First-principles data

A substitutional Ba impurity at the K site (Ba<sub>K</sub>) in KTe<sub>3</sub>O<sub>6</sub>F (R-3, #148) (1 out of 4) was studied in r²SCAN, where its ΔE<sub>sub</sub> equals -0.84 eV.
A substitutional Fe impurity at the Co site (Fe<sub>Co</sub>) in Ga<sub>3</sub>Ni<sub>2</sub>Co (P4/mmm, #123) (1 out of 4) was studied in GGA-PBEsol, where its ΔE<sub>sub</sub> equals 0.24 eV.
Within r²SCAN, a substitutional Se impurity at the O site (Se<sub>O</sub>) (site 3 of 4) in BaTeO<sub>4</sub> (P2<sub>1</sub>/c, #14) (1 out of 32) (remark: doubtful: the cell isn't fully relaxed) is found to have a ΔE<sub>sub</sub> of 3.26 eV.
As substituting for S in Ga4TeSe2S (P3m1) (1 in 4) was studied in rev-vdW-DF2 (remark: doubtful), where its ΔE<sub>sub</sub> equals 1.32 eV.
A substitutional Ag impurity at the Pd site (Ag<sub>Pd</sub>) in PdNb<sub>2</sub> (P4/nmm, #129) (1 out of 8) was studied in r²SCAN, where its ΔE<sub>sub</sub> equals 1.09 eV.
A substitutional Pd impurity at the Ir site (Pd<sub>Ir</sub>) (14-fold site) in Ir<sub>4</sub>Zr<sub>3</sub> (R-3, #148) (1 out of 16) was studied in PET-OMAD-S (machine-learned potential), where its ΔE<sub>sub</sub> equals -0.47 eV.
A substitutional Bi impurity at the P site (Bi<sub>P</sub>) in Ag<sub>3</sub>PS<sub>4</sub> (Pmn2<sub>1</sub>, #31) (1 out of 4) was studied in r²SCAN, where its ΔE<sub>sub</sub> equals 1.72 eV.
A substitutional Zr impurity at the Nb site (Zr<sub>Nb</sub>) in Mn<sub>2</sub>NbHf (P4/mmm, #123) (1 out of 8) was studied in PET-OMat-S (machine-learned potential), where its ΔE<sub>sub</sub> equals 0.24 eV.
A substitutional Pb impurity at the Sb site (Pb<sub>Sb</sub>) in Cu<sub>2</sub>LiSbSe<sub>4</sub> (I-42m, #121) (1 out of 4) was studied in r²SCAN+SOC (remark: doubtful: it includes the strain energy of another functional's geometry), where its ΔE<sub>sub</sub> equals -0.02 eV.
Within vdW-DF-C09, a substitutional Ni impurity at the Cu site (Ni<sub>Cu</sub>) in Cu<sub>2</sub>BaSi (R-3m, #166) (1 out of 16) (remark: doubtful: it includes the strain energy of another functional's geometry) is found to have a ΔE<sub>sub</sub> of -0.39 eV.
A substitutional Fe impurity at the Ir site (Fe<sub>Ir</sub>) in IrMo<sub>3</sub> (Pm-3n, #223) (1 out of 8) was studied in r²SCAN, where its ΔE<sub>sub</sub> equals 0.53 eV.
A substitutional Cs impurity at the Ba site (Cs<sub>Ba</sub>) in MnYBaS<sub>4</sub> (P2<sub>1</sub>/m, #11) (1 out of 4) was studied in r²SCAN, where its ΔE<sub>sub</sub> equals 2.94 eV.
Sb substituting for Nb (site 5 of 5) in Nb5CrCN5 (Pm) (1 in 10) was studied in HSE (remark: not the ground state; doubtful: it includes the strain energy of another functional's geometry), where its ΔE<sub>sub</sub> equals 6.12 eV.
Within rev-vdW-DF2, Zr substituting for Ba (site 1 of 2) in Ba2PtCu (R3m) (1 in 14) (remark: doubtful: it includes the strain energy of another functional's geometry) is found to have a ΔE<sub>sub</sub> of 1.18 eV.
A substitutional O impurity at the N site (O<sub>N</sub>) (site 3 of 5) in AlGa<sub>5</sub>N<sub>5</sub>As (Cm, #8) (1 out of 15) was studied in SevenNet-l3i5 (machine-learned potential), where its ΔE<sub>sub</sub> equals -1.27 eV.
Within PET-OMat-S (machine-learned potential), Ni substituting for Co in CoCu2Al2 (I4mm) (1 in 5) is found to have a ΔE<sub>sub</sub> of -0.36 eV.